Simulation summary

cleavage of hydrogen from surface-bound COOH, with CO2 and H both staying adsorbed, on Mo5Si3(110) terminated by silicon by r²SCAN+rVV10//rev-vdW-DF2 (remark: the same calculation in rev-vdW-DF2 missed its lab check) => reaction barrier measured from the adsorbed reactant 1.00 eV
gas-phase reaction e + TaO(OH) → OH⁺ + TaO + 2e by r²SCAN-D4//ωB97X-D3(BJ) (remark: not checked against measurements) => thermodynamic threshold energy at 0 K 18.14 eV
amorphous In-Ga-Zn oxide (In:Ga:Zn = 5:1:6), O atom (of a hydroxyl; neighbours Zn at 2.02 Å (which has 4 O), In at 2.13 Å (5 O), In at 2.52 Å (6 O); H at 1.014 Å; 1.01 Å from the defect) at interstitial H (charge +1; as a hydroxyl; nearest metals Zn at 2.5 Å, In at 2.5 Å, Ga at 2.6 Å, Zn at 2.7 Å and Zn at 3.0 Å) by HSE06 on r²SCAN geometries (remark: such values missed their lab check; a learned potential made the glass; includes a lasting rearrangement of the glass; the sign means little, as η is near 1) => C_Q (e²qQ/h) of ¹⁷O 3.37 MHz, electric field gradient asymmetry parameter 0.93
4H-SiC, substitutional beryllium impurity at the silicon site (BeSi), 4H polytype, hexagonal (h) Si site, charge -2 by r2SCAN meta-GGA => on-site IFC of Be (softest axis) 10.0 eV/Å², intermediate principal on-site spring constant k_mid of beryllium 10.6 eV/Å², maximum principal value of the onsite force-constant tensor Φii of the beryllium atom 10.6 eV/Å²
CHCHO* dissociation to C2H2* + O* at the (211) surface of rhodium by rev-vdW-DF2 (remark: not checked against measurements) => energy of reaction with all species adsorbed separately -0.53 eV
gas-phase dissociative electron attachment e⁻ + SnMe2F2 → SnMe2F⁻ + F by CCSD(T)//ωB97X-D3(BJ) (remark: not checked against measurements) => thermodynamic threshold energy at 0 K 3.11 eV
Si(110) covered with hydrogen except at the reacting site, band of the scissor of SiH2 bonded to C and Si (one mode per cell) at the reacting site after the step SiH3CH3(g) → SiH2CH3* + H* (at two bonded surface atoms (bare Si and bare Si)), 1.3 nm² cell by DFT (PBEsol) (remark: not checked against measurements; the product may have lower forms; rough, from few k-points) => sum of the two in-plane components of the infrared intensity per cell 140 km/mol
amorphous In-Ga-Zn oxide (In:Ga:Zn = 4:1:1), O atom (neighbours Ga at 1.87 Å (which has 4 O), Ga at 1.88 Å (3 O), In at 2.15 Å (5 O); 3.97 Å from the defect) at an O vacancy holding one H (charge 0; as H on metal; the missing O was bonded to 3 In and 1 Ga; nearest metals In at 2.1 Å, In at 2.4 Å, Ga at 2.6 Å, In at 3.0 Å and In at 3.0 Å) by LAK on r²SCAN geometries (remark: a learned potential made the glass; this form is never the stable one in HSE06) => s-channel spin population in the atom's projector augmented-wave sphere 0.005 electrons, p-orbital spin population in the atom's PAW sphere 0.055 electrons
ZrBr (R-3m) by rev-vdW-DF2 (remark: not checked against measurements; its phonons are doubtful) => formation free energy at 200 °C including harmonic vibrational contributions, with solid Zr and Br2 gas at 1 bar as reference states -0.962 eV per atom, formation free energy at 300 °C including harmonic vibrational contributions, with solid Zr and Br2 gas at 1 bar as reference states -0.918 eV per atom, formation free energy at 400 °C including harmonic vibrational contributions, with solid Zr and Br2 gas at 1 bar as reference states -0.873 eV per atom
N-decorated O vacancy near the interface of amorphous Al2O3 on amorphous InGaZnO4, 2.0 Å into the amorphous Al2O3 from interface 2 by HSE06 hybrid DFT (remark: one site in one model; its depth differs with its charge) => total spin moment in charge state +1 0.00 Bohr magnetons, N–O bond length, the shortest bond of the N atom, in charge state +1 1.57 Å, q_IAO(N), charge state +1 -0.70 e
zincblende GaAs, arsenic vacancy (VAs), charge 0, spin 1/2, about Cs symmetry, nucleus: Ga with 4 As at 2.45 to 2.46 Å, 4.13 Å from the atom with the most spin by PBEsol on HSE06 geometries (remark: this charge is never the stable one) => spin density integrated over the atom's Voronoi cell 0.024 electrons
hydroxylated wurtzite ZnO(10-10), with 3.0 terminal OH, 3.0 bridging OH and 3.0 H2O per nm², reaction O-H* + TiCl4 → O-TiCl3* + HCl (first ligand exchange), 1.34 nm² cell by ωB97M-V//r²SCAN+rVV10 (remark: not checked against measurements; other bonds change too) => reactant adsorption energy (negative if bound) -1.74 eV, net reaction energy including product desorption, from separated reactants to separated products -1.20 eV, product-complex energy relative to the separated reactants (products adsorbed, not yet desorbed) -1.56 eV, product desorption energy 0.36 eV
InGaZnO4 with an amorphous structure, O atom (bonded to 2 In and 1 Zn; 3.69 Å from the defect) at an O vacancy (charge 0; the missing O was bonded to 1 In, 1 Ga and 1 Zn; nearest metals Ga at 1.7 Å, Zn at 1.8 Å, In at 2.4 Å, Zn at 3.2 Å and In at 3.4 Å) by HSE06 on r²SCAN geometries (remark: such values missed their lab check; a learned potential made the glass) => C_Q (e²qQ/h) of ¹⁷O 5.49 MHz
bare Mo(110) versus amorphous Si3N4 with 4.3 NH2 and 4.3 NH per nm², initial uptake of MoCl5 after the inhibitor (dimethylamino)trimethylsilane (100 Pa; a layer with a one-molecule gap in each cell wherever it stays), precursor at 10 Pa by transition-state theory on rev-vdW-DF2//r²SCAN+rVV10 (no better than guessing on published processes) (remark: this method missed its lab check on sticking probabilities; first steps on ideal surfaces, not a film's selectivity; one patch of a glass that a learned potential made; the limits are for a further step that takes 1 s or no time; the slab has a lower form; this approach missed its lab check on selectivity; uptake on Mo(110) may be too high; uptake on Si3N4 may be too high) => lower bound on the orders of magnitude by which uptake is faster on Mo(110) than on Si3N4 at 550 °C 0.4, upper limit of log10(R_Mo(110)/R_Si3N4) for uptake at 550 °C 1.4
LiBi (P4/mmm) by r2SCAN meta-GGA (remark: not checked against measurements) => ballistic-limit conductance per cross-sectional area, current crossing the (001) plane 0.422 ×10¹⁵ S/m², ballistic-limit conductance per cross-sectional area, current crossing the (100) plane 0.768 ×10¹⁵ S/m², ballistic-limit conductance per cross-sectional area, current crossing the (110) plane 0.866 ×10¹⁵ S/m², ballistic-limit conductance per cross-sectional area, current crossing the (101) plane 0.707 ×10¹⁵ S/m², ballistic-limit conductance per cross-sectional area, current crossing the (111) plane 0.832 ×10¹⁵ S/m², orientation-averaged ballistic conductance per unit area 0.743 ×10¹⁵ S/m²
reactant complex of the gas-phase reaction HfCpCl3 + Si(NH2)4 → Hf(NHSi(NH2)3)Cl3 + CpH, singlet; second reactant: a molecular model of an amino group; surface modeled: silicon nitride by ωB97M-V//ωB97X-D3(BJ) (remark: not checked against measurements) => H(298 K) − ΣH(free reactants, 298 K) -130.6 kJ mol⁻¹
excess nitrogen atom in a-TaN, in one cell, at the most stable site, with nearby atoms Ta 2.14, Ta 2.18, Ta 2.18, Ta 2.21, Ta 2.22, Ta 2.39 Å away by r2SCAN meta-GGA (remark: a learned potential made the glass) => nitrogen vibrational wavenumber in the fixed host (lowest of three modes) 452 cm^-1, middle of the three N normal-mode frequencies in a rigid host 568 cm^-1, wavenumber of the highest of three localised nitrogen modes in a rigid host 598 cm^-1
W (Pm-3n), H migration by the interstitial mechanism, at the highest saddle for diffusion in three dimensions, H next to 3 W by r2SCAN meta-GGA => lower vibrational energy ħω of H perpendicular to the migration path (host atoms fixed) 218 meV, higher H vibrational frequency ħω normal to the jump path in a rigid host lattice 231 meV
the reaction Ta((CH3)3CN)(N(CH3)2)2* → Ta(N(CH3)2)2* + (CH3)3CN* on Si-terminated TaSi2(10-12) by optB88-vdW//rev-vdW-DF2 (remark: the same calculation in rev-vdW-DF2 missed its lab check) => reaction barrier measured from the adsorbed reactant 1.38 eV
In-Ga-Zn oxide (amorphous, 4:2:3 metal atomic ratio), O atom (bonded to 2 In, 1 Ga and 1 Zn; 2.42 Å from the defect) at an O vacancy holding two H (charge +2; as one H on metal and a hydroxyl; the missing O was bonded to 3 In and 1 Zn; nearest metals In at 2.0 Å, Zn at 2.1 Å, In at 2.3 Å, In at 2.7 Å and Ga at 3.1 Å) by HSE06 on r²SCAN geometries (remark: such values missed their lab check; a learned potential made the glass) => C_Q (e²qQ/h) of ¹⁷O -2.48 MHz
initially bare Ag(111), after adsorbing 3.5 Cl per nm², reaction Cl(g) → Cl(surface), 0.86 nm² cell by r²SCAN+rVV10 (remark: this method missed its lab check) => average reaction energy from zero to this coverage -3.34 eV
the aqueous equilibrium [SnCl(OH)5]²⁻ + Cl⁻ + H⁺ ⇌ [SnCl2(OH)4]²⁻ + H2O by PBE0-D3(BJ)/SMD//B3LYP-D4 with 12 explicit outer waters (remark: not checked against measurements, and ωB97M-V/SMD's mean absolute error on binding constants is 1.8 log units) => log K value for the reaction at 25 °C 2.8
one Sn atom on a free-standing octahedral (1T) TiS2 monolayer missing one S atom from the upper face and a nearest S atom from the lower face, where it lands by r²SCAN+rVV10 => Bader charge of Sn 1.09 e, Hirshfeld spin moment of Sn 0.01 Bohr magnetons, total magnetic moment 1.88 Bohr magnetons, minimum Sn–S distance 2.55 Å, minimum Sn–Ti distance 3.15 Å
CH3NH2(a) → CH3(a) + NH2(a) on the (110) face of CsCl-prototype RuSi terminated by both Ru and Si by rev-vdW-DF2 (remark: this method missed its lab check) => reaction barrier measured from the adsorbed reactant 2.33 eV, ETS relative to the gas-phase reactant 1.16 eV
otherwise clean GaN(10-10), reaction Al(CH3)3(g) + NH2* → NH(Al(CH3)2)* + CH4(g) (exchange with a surface group; the two bonds swap partners) at a surface Ga atom, a neighbouring N bears H, 1.32 nm² cell by RPBE//r²SCAN+rVV10 (remark: not checked against measurements) => activation energy from the adsorbed state 1.70 eV, transition-state energy relative to the separated reactants 0.52 eV, energy barrier of the reverse surface reaction, from adsorbed products 1.35 eV
the reaction Zn(C2H5)* → Zn* + C2H5* on Cu(111) by harmonic transition-state theory on r²SCAN+rVV10//rev-vdW-DF2 (remark: the same calculation in rev-vdW-DF2 missed its lab check on barriers) => log10 k_fwd (s⁻¹) at 200 °C 2.8, log10 k_fwd (s⁻¹) at 300 °C 4.4, log10 k_fwd (s⁻¹) at 400 °C 5.5, log10 of the reverse rate constant in s⁻¹ at 300 °C, per site at unit coverages 9.3
GaH2⁻ formation from gaseous GaH2(PH3) by electron-induced dipolar dissociation with loss of PH3⁺ by CCSD(T)//ωB97X-D3(BJ) (remark: not checked against measurements) => thermodynamic threshold energy at 0 K 9.08 eV
the reaction CH3NH2* → CH3* + NH2* on Ru(0001) by optB88-vdW//rev-vdW-DF2 (remark: not checked against measurements) => energy of reaction with all species adsorbed separately -0.31 eV
diffusion of the interstitial C along the coincidence interface of tetragonal WSi2(110) with Ti-terminated TiN(111), matched at 4:9 surface cells, rotated by 0.2°, TiN strained by 1.2% and 0.4% by r2SCAN meta-GGA (remark: this method missed its lab check; an idealized interface) => migration activation energy Ea,m parallel to [-111] 2.08 eV, migration energy barrier for the in-plane direction perpendicular to [-111] 2.08 eV, excess migration barrier over bulk for the easiest direction 1.20 eV, migration barrier in the easiest direction minus the bulk's, plus the segregation energy -2.70 eV
non-crystalline In-Zn oxide of metal composition In:Zn = 1:3, O atom (bonded to 2 In and 2 Zn; 2.83 Å from the defect) at an O vacancy (charge 0; the missing O was bonded to 1 In and 3 Zn; nearest metals Zn at 1.7 Å, In at 1.9 Å, Zn at 2.1 Å, Zn at 2.4 Å and Zn at 3.2 Å) by r2SCAN meta-GGA (remark: such values missed their lab check; a learned potential made the glass; it may ionize in a larger cell) => C_Q (e²qQ/h) of ¹⁷O -1.74 MHz, electric field gradient asymmetry parameter 0.74
first transition state (TS1) for HF2⁻ attack on Hf(OH)3-OHf(OH)3 (a cluster representing HfO2) leading to Hf–O bond rupture in water, 2 further explicit waters, etchant at 1 mol/L, a path on which the metal first binds the new group; at this point: Hf-F forms by ωB97M-V/SMD//B3LYP-D4 => Wiberg bond order between the central Hf and the leaving O 0.92, IAO net charge q(Hf) of the central atom 1.78 e, IAO charge on the leaving O -0.87 e, Hf-F WBO (bond being formed) 0.08
C (Fd-3m), magnesium substitutional (MgC), charge -2, no free-carrier scattering, 1e20 defects/cm³ by HSE06 (partly with r²SCAN force constants) + T-matrix and Boltzmann transport (remark: the same calculation in r2SCAN missed its lab check on dopants that give free carriers; from a small supercell, whose images affect the defect strongly) => mode-averaged phonon-defect scattering rate at ν = 4 THz 0.53 ns⁻¹, mode-averaged phonon-defect scattering rate at ν = 6 THz 4.0 ns⁻¹, mode-averaged phonon-defect scattering rate at ν = 8 THz 49 ns⁻¹, mode-averaged phonon-defect scattering rate at ν = 12 THz 110 ns⁻¹, mode-averaged phonon-defect scattering rate at ν = 16 THz 170 ns⁻¹, mode-averaged phonon-defect scattering rate at ν = 24 THz 120 ns⁻¹